First-principles data

- hydroxylated monoclinic HfO2(-111) with 2.3 terminal and 2.3 bridging OH per nm², after adsorption of 3.1 HF per nm², surface area of 1.31 nm² per cell: r2SCAN+rVV10 (remark: from a provisional projection) mean F-Hf ICOHP (added F bonded to 1 Hf) -5.22 eV, mean F-Hf bond order ICOBI (added F bonded to 1 Hf) 0.57